| Compound | Space group | Case | Functional | Remark | Result |
|---|---|---|---|---|---|
| Zr3Ti3Sn2Si | P-62m | - | PET-OMAD-S (machine-learned potential) | - | Hill shear modulus 56.17 GPa; Young's modulus (Voigt–Reuss–Hill average) 143.6 GPa; elastic constant C11 176.9 GPa; elastic constant C12 69.85 GPa; elastic constant C13 85.62 GPa; elastic constant C33 137.7 GPa |
| Sc4Se5S | Fdd2 | - | PET-MAD-S 1.6 (machine-learned potential) | - | Hill shear modulus 36.94 GPa; Young's modulus (Voigt–Reuss–Hill average) 89.06 GPa; highest Γ-point phonon frequency of the simulation cell 309.1 cm^-1; formation energy referenced to the Fddd phases of Sc₂S₃ and Sc₂Se₃ 3.089 meV per atom; Hill-averaged Poisson ratio 0.205; aggregate compressional wave velocity VP 4.841 km s⁻¹ |
| Zn₅Hg₃S₅Se₃ | P3m1, no. 156 | - | PET-OMAD-S (machine-learned potential) | - | Hill shear modulus 23.21 GPa; Young's modulus (Voigt–Reuss–Hill average) 61.95 GPa; elastic constant C11 89.17 GPa; elastic constant C12 47.33 GPa; elastic constant C13 42.39 GPa; elastic constant C33 121.7 GPa |
| MoW₂NbB₄ | Amm2, no. 38 | - | PET-MAD-S 1.6 (machine-learned potential) | - | Hill shear modulus 172.7 GPa; Young's modulus (Voigt–Reuss–Hill average) 423.2 GPa; Hill-averaged Poisson ratio 0.226; aggregate compressional wave velocity VP 6.434 km s⁻¹; polycrystalline transverse sound velocity 3.831 km s⁻¹; Debye temperature from elastic constants 575.2 K |
| NbW₂Ta₂ | I4mm, no. 107 | - | PET-OMAD-S (machine-learned potential) | - | Hill shear modulus 54.07 GPa; Young's modulus (Voigt–Reuss–Hill average) 149.3 GPa; elastic constant C11 287.6 GPa; elastic constant C12 172.2 GPa; elastic constant C13 167.8 GPa; elastic constant C33 283.5 GPa |
| Ca2Zr2PbGeO10 | P1 | - | SevenNet-l3i5 (machine-learned potential) | - | Hill shear modulus 45.43 GPa; Young's modulus (Voigt–Reuss–Hill average) 118.8 GPa; highest Γ-point phonon frequency of the simulation cell 762.2 cm^-1; Hill-averaged Poisson ratio 0.307; aggregate compressional wave velocity VP 5.631 km s⁻¹; polycrystalline transverse sound velocity 2.971 km s⁻¹ |
| Hg₄MgSe₃Te₂ | R3m, no. 160 | - | PET-MAD-S 1.6 (machine-learned potential) | - | Hill shear modulus 13.17 GPa; Young's modulus (Voigt–Reuss–Hill average) 35.81 GPa; elastic constant C11 65.24 GPa; elastic constant C12 33.58 GPa; elastic constant C13 28.41 GPa; elastic constant C33 71.13 GPa |
| Sb₄Se₃ | R3̄m, no. 166 | - | rVV10 | - | Hill shear modulus 21.06 GPa; Young's modulus (Voigt–Reuss–Hill average) 53.58 GPa; elastic constant C11 81.21 GPa; elastic constant C12 27.24 GPa; elastic constant C13 27.50 GPa; elastic constant C33 42.97 GPa |
| Ba2Hf3S8 | C2/m | - | PBEsol | - | Hill shear modulus 16.27 GPa; Young's modulus (Voigt–Reuss–Hill average) 44.26 GPa; highest Γ-point phonon frequency of the simulation cell 350.3 cm^-1; Hill-averaged Poisson ratio 0.360; aggregate compressional wave velocity VP 3.796 km s⁻¹; polycrystalline transverse sound velocity 1.774 km s⁻¹ |
| Au₂IrCd₃ | P4/mmm, no. 123 | - | PET-OMAD-S (machine-learned potential) | - | Hill shear modulus 28.48 GPa; Young's modulus (Voigt–Reuss–Hill average) 79.47 GPa; elastic constant C11 150.3 GPa; elastic constant C12 104.1 GPa; elastic constant C13 121.3 GPa; elastic constant C33 144.0 GPa |
| VNb₃Ta₂ | R3̄m, no. 166 | - | PET-OMAD-S (machine-learned potential) | - | Hill shear modulus 34.02 GPa; Young's modulus (Voigt–Reuss–Hill average) 95.68 GPa; highest Γ-point phonon frequency of the simulation cell 334.3 cm^-1; formation energy referenced to the Fd3̄m phases of TaV₂ and TaNb₂ 31.47 meV per atom; Hill-averaged Poisson ratio 0.406; aggregate compressional wave velocity VP 4.402 km s⁻¹ |
| BaMg2AgZn | I4mm | - | PET-OMat-S (machine-learned potential) | - | Hill shear modulus 12.09 GPa; Young's modulus (Voigt–Reuss–Hill average) 32.41 GPa; elastic constant C11 40.74 GPa; elastic constant C12 29.46 GPa; elastic constant C13 28.97 GPa; elastic constant C33 48.21 GPa |
| Sn₂Hg₂As₃Sb | C2, no. 5 | - | r2SCAN | - | Hill shear modulus 23.44 GPa; Young's modulus (Voigt–Reuss–Hill average) 61.06 GPa; Hill-averaged Poisson ratio 0.302; aggregate compressional wave velocity VP 3.486 km s⁻¹; polycrystalline transverse sound velocity 1.856 km s⁻¹; Debye temperature from elastic constants 198.6 K |
| GaRh₂Co₄Mo | P4/mmm, no. 123 | - | SevenNet-l3i5 (machine-learned potential) | - | Hill shear modulus 66.38 GPa; Young's modulus (Voigt–Reuss–Hill average) 174.1 GPa; elastic constant C11 253.2 GPa; elastic constant C12 97.66 GPa; elastic constant C13 129.0 GPa; elastic constant C33 177.3 GPa |
| Zn2SnSiAs4 | I-42m | - | MACE-MPA-0 (machine-learned potential) | - | Hill shear modulus 28.26 GPa; Young's modulus (Voigt–Reuss–Hill average) 74.23 GPa; elastic constant C11 89.30 GPa; elastic constant C12 52.99 GPa; elastic constant C13 53.23 GPa; elastic constant C33 99.44 GPa |
| ScCsSe₂ | R3m, no. 160 | - | PET-OMat-S (machine-learned potential) | - | Hill shear modulus 21.20 GPa; Young's modulus (Voigt–Reuss–Hill average) 53.49 GPa; elastic constant C11 63.46 GPa; elastic constant C12 23.23 GPa; elastic constant C13 20.32 GPa; elastic constant C33 83.01 GPa |
| CdNaPSe₄ | I4̄, no. 82 | - | MACE-MPA-0 (machine-learned potential) | doubtful: it relaxed to a cell whose proportions differ from the given one's by over 8% | Hill shear modulus 3.48 GPa; Young's modulus (Voigt–Reuss–Hill average) 9.81 GPa; elastic constant C11 26.62 GPa; elastic constant C12 11.87 GPa; elastic constant C13 15.69 GPa; elastic constant C33 22.15 GPa |
| BiLaNa₂Se₂S₂ | P2/m, no. 10 | - | PET-OMat-S (machine-learned potential) | - | Hill shear modulus 21.16 GPa; Young's modulus (Voigt–Reuss–Hill average) 52.91 GPa; highest Γ-point phonon frequency of the simulation cell 220.4 cm^-1; formation energy referenced to the P2/m phases of Na₂LaBiS₄ and Na₂LaBiSe₄ 20.36 meV per atom; Hill-averaged Poisson ratio 0.250; aggregate compressional wave velocity VP 3.650 km s⁻¹ |
| YInSc₂N₄ | Cmmm, no. 65 | - | PET-OMat-S (machine-learned potential) | - | Hill shear modulus 107.9 GPa; Young's modulus (Voigt–Reuss–Hill average) 266.4 GPa; Hill-averaged Poisson ratio 0.235; aggregate compressional wave velocity VP 7.393 km s⁻¹; polycrystalline transverse sound velocity 4.351 km s⁻¹; Debye temperature from elastic constants 614.7 K |
| Tl₂LaAcSeS₃ | Pm, no. 6 | - | MACE-MPA-0 (machine-learned potential) | - | Hill shear modulus 17.28 GPa; Young's modulus (Voigt–Reuss–Hill average) 43.70 GPa; highest Γ-point phonon frequency of the simulation cell 229.4 cm^-1; formation energy referenced to the P2/m phases of AcLaTl₂Se₄ and AcLaTl₂S₄ -2.548 meV per atom; Hill-averaged Poisson ratio 0.265; aggregate compressional wave velocity VP 2.947 km s⁻¹ |
| HgMg₂O₃ | Cmcm, no. 63 | - | PET-OMat-S (machine-learned potential) | - | Hill shear modulus 47.09 GPa; Young's modulus (Voigt–Reuss–Hill average) 125.4 GPa; Hill-averaged Poisson ratio 0.332; aggregate compressional wave velocity VP 5.176 km s⁻¹; polycrystalline transverse sound velocity 2.598 km s⁻¹; Debye temperature from elastic constants 381.1 K |
| RhPtMo₆ | Pm3̄, no. 200 | - | PET-OMAD-S (machine-learned potential) | - | Hill shear modulus 91.57 GPa; Young's modulus (Voigt–Reuss–Hill average) 246.3 GPa; elastic constant C11 458.5 GPa; elastic constant C12 167.7 GPa; elastic constant C44 66.59 GPa; Hill-averaged Poisson ratio 0.345 |
| SnZnBeSiAs₄ | I4̄, no. 82 | - | PET-MAD-S 1.6+D3(BJ) (machine-learned potential) | - | Hill shear modulus 43.80 GPa; Young's modulus (Voigt–Reuss–Hill average) 108.5 GPa; elastic constant C11 107.3 GPa; elastic constant C12 48.93 GPa; elastic constant C13 49.44 GPa; elastic constant C33 112.7 GPa |
| Sb₂AsBi₉ | P1, no. 1 | - | r2SCAN+rVV10 | - | Hill shear modulus 18.33 GPa; Young's modulus (Voigt–Reuss–Hill average) 46.99 GPa; Hill-averaged Poisson ratio 0.282 |
| Al₆As₅N | P31m, no. 157 | - | PET-OMAD-S (machine-learned potential) | - | Hill shear modulus 41.44 GPa; Young's modulus (Voigt–Reuss–Hill average) 105.9 GPa; highest Γ-point phonon frequency of the simulation cell 578.9 cm^-1; formation energy referenced to the P63mc phases of AlN and AlAs 88.90 meV per atom; Hill-averaged Poisson ratio 0.278; empirically predicted hardness HV 6.258 GPa |
| Li6BiSb | Pmmn | 2 + 2 superlattice | PET-MAD-S 1.6 (machine-learned potential) | - | Hill shear modulus 23.68 GPa; Young's modulus (Voigt–Reuss–Hill average) 56.33 GPa; Hill-averaged Poisson ratio 0.189; aggregate compressional wave velocity VP 3.800 km s⁻¹; polycrystalline transverse sound velocity 2.353 km s⁻¹; Debye temperature from elastic constants 294.4 K |
| WTi₃Zr₂C₆ | P4/mmm, no. 123 | - | PET-MAD-S 1.6 (machine-learned potential) | - | Hill shear modulus 164.6 GPa; Young's modulus (Voigt–Reuss–Hill average) 401.6 GPa; elastic constant C11 454.2 GPa; elastic constant C12 177.5 GPa; elastic constant C13 90.49 GPa; elastic constant C33 525.4 GPa |
| Cd₄CsP₃ | P4/mmm, no. 123 | - | PET-OMat-S (machine-learned potential) | - | Hill shear modulus 14.48 GPa; Young's modulus (Voigt–Reuss–Hill average) 36.84 GPa; elastic constant C11 69.39 GPa; elastic constant C12 13.93 GPa; elastic constant C13 10.97 GPa; elastic constant C33 40.11 GPa |
| IrWTa₂ | Fm3̄m, no. 225 | - | HSE06 | - | Hill shear modulus 133.6 GPa; Young's modulus (Voigt–Reuss–Hill average) 346.3 GPa; elastic constant C11 458.6 GPa; elastic constant C12 195.0 GPa; elastic constant C44 134.8 GPa; Hill-averaged Poisson ratio 0.296 |
| Al₂In₃N₄As | R3m, no. 160 | - | PET-OMat-S (machine-learned potential) | - | Hill shear modulus 44.99 GPa; Young's modulus (Voigt–Reuss–Hill average) 118.6 GPa; elastic constant C11 169.6 GPa; elastic constant C12 78.02 GPa; elastic constant C13 64.91 GPa; elastic constant C33 227.5 GPa |
| Zr₃Ca₂SrN₆ | C2/m, no. 12 | - | PET-OMat-S (machine-learned potential) | - | Hill shear modulus 112.8 GPa; Young's modulus (Voigt–Reuss–Hill average) 273.7 GPa; highest Γ-point phonon frequency of the simulation cell 587.2 cm^-1; formation energy referenced to the R3̄m phases of CaZrN₂ and SrZrN₂ 12.47 meV per atom; Hill-averaged Poisson ratio 0.213; aggregate compressional wave velocity VP 7.692 km s⁻¹ |
| Ir2PtZn4 | Cmmm | - | SevenNet-l3i5 (machine-learned potential) | - | Hill shear modulus 45.25 GPa; Young's modulus (Voigt–Reuss–Hill average) 123.8 GPa; Hill-averaged Poisson ratio 0.367; aggregate compressional wave velocity VP 4.118 km s⁻¹; polycrystalline transverse sound velocity 1.885 km s⁻¹; Debye temperature from elastic constants 252.8 K |